{"compound": "As2BaNiPd", "space_group": "I-4m2", "method": "r2SCAN", "real part of the relative permittivity at 633 nm": -0.08, "imaginary part of the relative permittivity at 633 nm": 5.7}